* CdZnSiO4 [Pmma]: DFT (PBEsol) (remark: doubtful: it includes the strain energy of another functional's geometry) heat of formation -1.79 eV/atom